NaTa2Mo2C4F (P4/nmm) by DFT-r2SCAN -> energy released on reaction with solid Cu 0.00 eV per Cu atom, first-step copper uptake by weight of starting material 0.0 %
ZnO(11-20) on a Bi2TeO6(010) substrate, lattice match 2 by r2SCAN+rVV10 -> interfacial work of separation 1.77 J m⁻², shortest interatomic distance across the interface 1.93 Å, interface dipole potential -1.31 eV
Pt(100) on a Mo3Te4(10-11) substrate, lattice match 2 by r2SCAN+rVV10 -> interfacial work of separation 2.04 J m⁻², shortest interatomic distance across the interface 2.43 Å, contact potential difference V_CPD 0.752 eV
Fm-3m LaBi(100) on Fm-3m CaO(100) by r2SCAN+rVV10 with HSE06 band edges (remark: this method failed a lab check: a barrier's change between two metals on one substrate) -> n-type Schottky barrier 1.90 eV, p-type Schottky barrier 3.41 eV
Ti3P (P42/n) by DFT-r2SCAN -> ρ_calc 4.72 g/cm3, energy above the convex hull of competing phases -53 meV/atom, cohesive energy (E_coh) 5.29 eV atom⁻¹, N(E_F) 0.61 per eV per atom; vs experiment: density 4.64 g/cm³ (X-ray)
titanium tantalum carbide TiTaC2 (R-3m, no. 166) by DFT-r2SCAN -> formation energy -0.90 eV atom⁻¹
Au(100) on top of NaI(100) by r2SCAN+rVV10 with HSE06 band edges (remark: this method failed a lab check: a barrier's change between two metals on one substrate) -> n-type Schottky barrier 2.49 eV, p-type Schottky barrier 1.98 eV
hexagonal GaN(11-20)/tetragonal ZrO2(100) heterostructure by r2SCAN+rVV10 with HSE06 band edges -> valence band offset ΔE_v (positive if lower in ZrO2) 1.89 eV, conduction band offset ΔE_c (positive if lower in ZrO2) -0.604 eV; vs experiment: the interface of GaN with ZrO2: valence band offset 1 eV (GaN's edge is the higher, film, ZrO2 by atomic layer deposition, XPS), conduction band offset 1.2 eV (ZrO2's edge is the higher, film, ZrO2 by atomic layer deposition, XPS)
fcc Co(111) on top of hexagonal GaN(0001)A by r2SCAN+rVV10 with HSE06 band edges (remark: this method failed a lab check: a barrier's change between two metals on one substrate) -> n-type Schottky barrier 1.47 eV, p-type Schottky barrier 1.73 eV
amorphous P0.7Zr0.3O2.35 on 4H-SiC by DFT-r2SCAN (remark: a learned potential made the glass) -> dielectric layer mass density 2.68 g/cm3, ε_inf (insulator) 2.41
hafnium tantalum nitride Hf2TaN (R-3m, no. 166) by DFT-r2SCAN -> bulk modulus 193 GPa
hexagonal CdS(0001)A/rhombohedral Ga2O3(0001) heterostructure by r2SCAN+rVV10 with HSE06 band edges -> valence band offset ΔE_v (positive if lower in Ga2O3) 1.46 eV, conduction band offset ΔE_c (positive if lower in Ga2O3) -0.980 eV